Calculated properties

Within r2SCAN, a (201)-oriented V2Ga5 surface (P4/mbm, no. 127) is found to have a surface energy of 1.53 J/m2.
a (112)-oriented Ag2CuPTe4 surface (I-4, no. 82) was studied in r2SCAN+rVV10, where its surface energy equals 0.44 J/m2.
Within r2SCAN+rVV10, a (011)-oriented Cu2ZnSnTe3Se surface (P1, no. 1) is found to have a surface energy of 0.53 J/m2.
The (101) surface of Sc4Se3S2 (C2/m) was studied in r2SCAN, where its surface energy equals 0.53 J/m2.